Relaxed structures from a DFT study of C on Sn's site in Zn2SnO4 (P4122)

They can include metastable forms and reference structures, such as a clean host or a free molecule. Learned potentials proposed many of the starting structures, and made any amorphous part.

A periodic cell (CO64Sn15Zn32, charge +2), relaxed in DD-RSH-CAM with forces of up to 0.10 eV/Å left:
112
Lattice="6.133 6.133 -8.6148 6.133 -6.133 -8.6148 -6.133 6.133 -8.6148" pbc="T T T"
Zn 4.745 6.127 -23.679
O 4.563 3.186 -21.631
O 4.559 6.03 -21.61
Zn 6.132 4.723 -21.504
O 7.731 3.198 -21.381
Zn 4.581 7.665 -20.481
O 2.983 4.596 -19.548
O 6.215 4.544 -19.377
O 9.086 1.59 -19.26
Sn 1.61 3.121 -19.266
Sn 7.596 3.075 -19.335
O 2.926 7.747 -19.286
O 6.215 1.587 -19.246
O 3.049 1.341 -19.064
Zn 4.558 4.772 -18.354
C 3.095 0.584 -17.996
O 1.999 0.202 -17.484
O 1.606 9.125 -17.356
O 7.718 0.064 -17.271
O 7.727 2.896 -17.308
O 2.303 3.289 -17.263
O 1.577 6.306 -17.277
O 10.73 0.07 -17.185
Zn 0.01 1.337 -17.198
Zn 6.158 1.308 -17.243
Sn 9.218 1.426 -17.225
O 3.747 3.28 -17.186
O 4.548 6.309 -17.158
Sn 3.061 7.646 -17.22
Zn 7.632 4.563 -16.166
Zn 1.578 4.798 -16.037
Zn 1.601 10.561 -16.022
O 5.905 1.605 -15.328
O -0.037 1.573 -15.208
O 9.341 1.567 -15.187
O 5.902 4.469 -15.157
O 3.199 7.792 -15.163
Sn 4.432 3.045 -15.121
Sn -1.437 3.056 -15.096
Zn -1.395 6.132 -15.085
Zn 4.723 6.154 -15.058
O -0.069 7.713 -15.108
Sn -1.437 9.184 -15.072
O 5.99 -1.495 -15.03
O -0.09 4.553 -15.038
O -0.073 10.688 -15.04
O 3.205 -1.569 -14.909
Zn 4.583 0.091 -14.912
O 3.217 1.523 -14.947
O 3.16 4.662 -14.872
Zn 7.614 1.528 -14.081
Zn 1.571 1.543 -13.963
Zn 1.564 7.688 -13.967
O -1.59 3.178 -13.057
Zn 6.104 4.609 -13.061
O 4.576 -2.91 -12.979
Sn 9.192 -1.452 -12.959
O 4.537 3.234 -13.026
O -1.582 6.013 -12.98
Zn 6.13 -1.417 -12.854
O 4.575 -0.119 -12.854
O 7.684 -0.108 -12.917
O 7.68 3.178 -12.88
Zn 0.026 4.713 -12.936
O 4.608 6.068 -12.91
Sn 3.065 -1.444 -12.845
O 1.558 -0.112 -12.815
O 1.588 3.236 -12.79
Sn 3.09 4.724 -12.845
O 1.578 6.07 -12.82
O 7.805 -3.013 -12.705
Zn -1.393 7.639 -11.917
Zn 4.553 1.582 -11.838
O -3.227 4.504 -10.951
O 2.942 -1.609 -10.812
Zn 7.533 0.037 -10.779
Sn 1.447 3.058 -10.756
Sn 7.563 3.063 -10.806
O 2.922 4.545 -10.821
O 6.198 4.541 -10.811
O 0.092 4.556 -10.815
Zn 1.419 6.122 -10.753
O 6.319 -1.61 -10.699
Zn 1.374 0.011 -10.737
O 0.062 1.593 -10.705
O 6.215 1.588 -10.727
O 2.916 1.595 -10.645
O 6.364 -4.477 -10.545
Zn -1.57 4.375 -9.864
Zn 4.608 -1.545 -9.657
Zn 4.57 4.539 -9.667
O -1.923 6.294 -8.967
O 1.58 2.921 -8.701
O 1.562 0.088 -8.642
O 4.556 0.092 -8.553
Zn 0.01 1.422 -8.585
Sn 3.057 1.434 -8.601
Zn 6.112 1.414 -8.629
O 4.581 -3.232 -8.518
O 4.544 2.907 -8.498
O -1.608 2.982 -8.49
Zn 1.519 4.562 -7.523
O 3.212 1.584 -6.553
O -0.094 1.611 -6.484
O 3.192 -1.622 -6.389
Sn -1.437 3.105 -6.433
O 3.203 4.509 -6.365
Zn 1.561 1.551 -5.399
Sn 3.057 -1.484 -4.363
O 1.544 -0.133 -4.332
Zn -1.553 1.584 -3.214
Zn 1.172 -0.006 -2.388

A periodic cell (CO64Sn15Zn32), relaxed in DD-RSH-CAM with forces of up to 0.12 eV/Å left:
112
Lattice="6.133 6.133 -8.6148 6.133 -6.133 -8.6148 -6.133 6.133 -8.6148" pbc="T T T"
Zn 4.74 6.148 -23.683
O 4.559 3.177 -21.623
O 4.555 6.015 -21.578
Sn 3.073 4.651 -21.5
Zn 6.152 4.751 -21.525
O 7.75 3.207 -21.429
Zn 4.585 7.657 -20.468
O 2.968 4.494 -19.453
Sn 7.612 3.091 -19.375
O 6.254 4.573 -19.448
O 6.262 1.59 -19.328
O 9.084 1.606 -19.273
O 2.926 7.719 -19.276
O 3.017 1.275 -19.007
Zn 4.638 4.583 -18.256
O 7.688 0.136 -17.272
O 7.777 2.956 -17.34
O 1.372 3.061 -17.312
O 1.562 6.257 -17.281
O 1.607 9.092 -17.339
O 10.765 0.139 -17.184
Sn 9.219 1.456 -17.223
Zn 0.069 1.583 -17.167
Zn 6.09 1.588 -17.239
O 4.561 6.262 -17.168
Sn 3.061 7.582 -17.222
O 4.754 3.042 -17.141
Zn 7.63 4.582 -16.15
Zn 1.519 4.599 -16.148
Zn 1.606 10.642 -16.097
O 6.018 1.551 -15.17
O 9.34 1.578 -15.172
Sn 4.569 3.043 -15.178
O 3.201 7.771 -15.179
O -0.083 1.581 -15.11
Sn -1.458 3.069 -15.065
Zn -1.411 6.143 -15.068
Zn 4.749 6.132 -15.071
O -0.087 7.726 -15.111
Sn -1.445 9.209 -15.068
O -0.068 10.7 -15.05
O 3.21 -1.564 -14.956
O 5.997 -1.509 -15.043
Zn 4.611 0.115 -14.957
O 3.263 1.559 -14.986
O 6.007 4.54 -15.026
O -0.123 4.574 -14.99
O 3.168 4.593 -14.971
O 9.332 -1.606 -14.944
Zn 7.639 1.517 -14.04
Zn 1.611 1.568 -14.018
Zn 1.563 7.681 -13.989
O 4.554 -2.909 -13.027
O -1.608 3.186 -13.021
O 4.542 3.24 -13.034
Zn 6.103 4.625 -13.009
O -1.598 6.032 -12.95
O 4.571 6.063 -12.957
Sn 3.073 -1.433 -12.892
Zn 6.126 -1.379 -12.908
O 1.581 -0.087 -12.857
O 4.564 -0.095 -12.896
O 7.725 -0.117 -12.868
Zn 0.018 4.739 -12.931
Sn 3.08 4.701 -12.921
O 1.585 6.061 -12.854
O 1.591 3.234 -12.803
O 7.699 3.178 -12.835
O 7.788 -3.008 -12.7
Zn 4.565 1.597 -11.87
Zn -1.427 7.647 -11.865
O 2.949 -1.582 -10.854
O -3.206 4.475 -10.92
O 2.933 4.565 -10.856
O 6.204 -1.527 -10.841
Zn 1.396 0.023 -10.764
Zn 7.51 0.03 -10.772
Sn 1.467 3.079 -10.768
Sn 7.574 3.058 -10.781
O 6.202 4.535 -10.8
O 0.103 4.563 -10.822
O 6.228 -4.508 -10.705
O 0.083 1.609 -10.712
O 2.929 1.612 -10.65
O 6.206 1.599 -10.716
Zn 1.423 6.145 -10.745
Sn 7.561 -2.987 -10.637
Zn -1.546 4.374 -9.844
Zn 4.592 -1.52 -9.67
Zn 4.568 4.606 -9.665
C -3.06 6.637 -9.353
O -4.169 6.224 -8.862
O -1.95 6.215 -8.927
O 1.573 0.108 -8.654
O 1.592 2.959 -8.711
Zn 0.004 1.409 -8.606
Zn 6.121 1.409 -8.611
Sn 3.057 1.467 -8.6
O 4.518 -3.171 -8.49
O 4.546 0.115 -8.547
O -1.6 2.939 -8.509
O 4.535 2.946 -8.496
Zn 1.523 4.632 -7.531
O 3.204 1.602 -6.551
O -0.085 1.615 -6.5
Sn -1.443 3.098 -6.458
O 3.182 -1.597 -6.353
Zn 1.549 1.557 -5.376
Sn 3.049 -1.473 -4.326
O 1.558 -0.111 -4.285
Zn -1.564 1.574 -3.244
Zn 1.14 0.023 -2.344

A periodic cell (CO64Sn15Zn32, charge +1, net moment 1 μB), relaxed in DD-RSH-CAM with forces of up to 0.15 eV/Å left:
112
Lattice="6.133 6.133 -8.6148 6.133 -6.133 -8.6148 -6.133 6.133 -8.6148" pbc="T T T"
Zn 4.714 6.137 -23.689
O 4.561 3.182 -21.625
O 4.549 6.02 -21.578
Sn 3.071 4.651 -21.498
Zn 6.136 4.738 -21.518
O 7.752 3.215 -21.441
Zn 4.574 7.657 -20.462
Sn 7.617 3.095 -19.385
O 2.965 4.495 -19.447
O 6.25 4.568 -19.443
O 6.264 1.594 -19.341
O 9.082 1.607 -19.278
O 2.926 7.716 -19.274
Zn 4.632 4.579 -18.259
O 7.67 0.138 -17.274
Zn 6.077 1.576 -17.278
O 1.387 3.034 -17.298
O 7.761 2.959 -17.345
O 1.567 6.252 -17.278
O 1.612 9.085 -17.336
O 10.749 0.142 -17.185
Sn 9.202 1.459 -17.225
Zn 0.038 1.584 -17.183
O 4.568 6.252 -17.161
Sn 3.067 7.574 -17.221
O 4.71 3.016 -17.13
Zn 1.511 4.597 -16.155
Zn 1.604 10.624 -16.089
O 5.975 1.552 -15.167
O 9.318 1.586 -15.174
Sn 4.675 3.136 -15.184
O 3.211 7.767 -15.174
O -0.109 1.578 -15.113
Sn -1.478 3.079 -15.065
Zn -1.405 6.146 -15.069
Zn 4.761 6.164 -15.06
O -0.083 7.727 -15.111
Sn -1.44 9.209 -15.069
O 3.234 -1.542 -14.968
O 6.025 -1.53 -15.048
Zn 4.722 0.028 -15.007
O -0.121 4.565 -14.991
O 3.184 4.565 -14.981
O 6.062 4.587 -15.018
O -0.065 10.704 -15.047
O 9.337 -1.6 -14.944
O 3.206 1.564 -14.932
Zn 7.644 1.52 -14.024
Zn 1.562 7.681 -13.992
Zn 1.422 1.567 -13.904
O 4.524 3.196 -13.089
O 4.561 -2.897 -13.03
O 4.542 -0.059 -12.96
O -1.613 3.186 -13.021
Zn 6.117 4.655 -12.981
O -1.595 6.033 -12.953
O 4.574 6.05 -12.961
Sn 3.07 -1.431 -12.902
Zn 6.123 -1.392 -12.89
O 1.572 -0.086 -12.856
O 7.712 -0.119 -12.87
Zn 0.009 4.745 -12.932
Sn 3.076 4.697 -12.934
O 1.588 6.052 -12.867
O 1.588 3.224 -12.807
O 7.692 3.185 -12.833
O 7.784 -3.002 -12.693
Zn -1.423 7.65 -11.88
Zn 4.578 1.586 -11.843
O 2.952 -1.571 -10.868
O -3.204 4.479 -10.909
O 2.941 4.555 -10.875
O 6.201 -1.525 -10.835
Zn 1.395 0.018 -10.755
Zn 7.516 0.03 -10.767
Sn 1.469 3.079 -10.762
Sn 7.578 3.056 -10.775
O 6.204 4.539 -10.81
O 0.109 4.566 -10.826
Zn 1.426 6.147 -10.758
O 6.233 -4.512 -10.701
O 0.088 1.609 -10.722
O 2.936 1.613 -10.656
O 6.21 1.598 -10.714
Sn 7.561 -2.986 -10.629
O -3.096 7.385 -10.378
Zn -1.538 4.366 -9.847
Zn 4.587 -1.517 -9.668
Zn 4.571 4.607 -9.667
C -3.041 6.637 -9.328
O -1.928 6.228 -8.879
O -4.145 6.235 -8.822
O 1.584 0.117 -8.665
O 1.599 2.959 -8.713
Zn 0.008 1.405 -8.61
Zn 6.127 1.407 -8.605
Sn 3.069 1.474 -8.603
O 4.508 -3.17 -8.49
O 4.551 0.115 -8.547
O -1.592 2.933 -8.51
O 4.543 2.952 -8.499
Zn 1.544 -1.529 -7.554
Zn 1.55 4.622 -7.542
O 3.209 1.607 -6.553
O -0.072 1.616 -6.496
Sn -1.435 3.087 -6.461
O 3.184 -1.584 -6.352
Zn 1.564 1.561 -5.372
Sn 3.051 -1.468 -4.32
O 1.568 -0.1 -4.27
Zn -1.56 1.573 -3.242
Zn 1.163 0.026 -2.326
